Computed values

## Si₆C₅Ge in P4̄m2, neutral C-on-Si antisite (site 1 of 3), 48 atoms per supercell
PBEsol+D3(BJ) results
remark: doubtful: the cells may differ in a second way, such as a distortion that only some of them made, so their differences needn't come from the stated change
near-Fermi-level density of states (DOS, window half-width ≈ 0.4 eV): 0.100 states/eV per atom